Calculated properties

| Crystal | Symmetry | Method | Result |
|---|---|---|---|
| gamma-Sr2GeSe4 | - | r²SCAN+rVV10 | orientation-averaged dn/dp 29.31 10⁻³ per GPa; maximum stress-optic constant C 18.05 per TPa; maximum acousto-optic figure of merit M_2 for longitudinal waves 35.63 10⁻¹⁵ s³/kg; Brillouin figure (n⁷p²/ρv)_max 822 10⁻⁹ m² s/kg |
| CaCu4Ga | P-6m2 | PBE | crystallographic density D_x 6.34 g/cm^3; ΔE vs. competing phases -10 meV atom⁻¹; cohesive energy (E_coh) 3.31 eV atom⁻¹; electronic DOS g(E_F) 0.37 per eV per atom |